Compound	Symmetry	Case	Theory	Result
Co3Ni5Ge5Si3	No. 6	-	PBE	ΔH_f -0.36 eV atom⁻¹
cesium calcium bromide(10-10)	No. 194	13.4 Å slab	PBEsol	computed band-gap energy 4.24 eV
cesium lead bromide	No. 140	-	PBE	ΔH_f -1.41 eV atom⁻¹
CdI2-type iron(II) bromide	-	nanosheet, 4 ML	PBE	work function 4.93 eV